First-principles data

Formula, Symmetry, Theory, Result
HfZrTi2O8, I-4m2, DFT-PBE, unit cell dimension a 6.823 Å; cell parameter along the c axis 6.416 Å; ρ 5.487 g cm⁻³; ⟨d_NN⟩ 1.862 Å; minimum nearest-neighbour distance 1.811 Å
Ge2Si3C3Sn2, Cm, DFT-PBEsol, unit cell dimension a 6.218 Å; b-axis length 3.590 Å; cell parameter along the c axis 15.03 Å